Within DFT-HSE06, the Nb(Si) defect in low quartz (silicon(IV) oxide) (spin-1/2 center with charge 0 and roughly C2 symmetry) is found to have a N↑ − N↓ summed over all Nb atoms of 0.77 electrons, a N↑ − N↓ summed over all O atoms of 0.22 electrons and a N↑ − N↓ summed over all Si atoms of 0.01 electrons.